Calculated properties

monoclinic ZrO$_2$ [P2$_1$/c], N$_\text{O}$–Ga$_\text{Zr}$ complex, charge state +2, 3-fold coordinated O site, C1 symmetry | r²SCAN | ⟨d(N–O)⟩ over 2 O neighbors of the defect N 1.432 Å | net integrated spin magnetization 0 μ_B
monoclinic HfO$_2$, N$_\text{O}$–Al$_\text{Hf}$ complex, charge state +2, 3-fold coordinated O site, C1 symmetry | PBEsol at r²SCAN's lattice | ⟨d(N–O)⟩ over 2 O neighbors of the defect N 1.437 Å
ordered Hf$_{0.5}$Zr$_{0.5}$O$_2$ [Pc], N$_\text{O}$–Ga$_\text{Hf}$ complex, C1-symmetry defect of charge +2 at a 4-fold coordinated oxygen site, polar orthorhombic structure with alternating (001) layers of hafnium and zirconium | r²SCAN | ⟨d(N–O)⟩ over 2 O neighbors of the defect N 1.451 Å | net integrated spin magnetization 0 μ_B
ZnGaInO$_4$ [P2/m], Zn$_\text{Ga}$–N$_\text{O}$ complex, C1-symmetry configuration with q = +3, row-wise Ga–Zn order | PBEsol at r²SCAN's lattice | ⟨d(N–O)⟩ over 2 O neighbors of the defect N 1.357 Å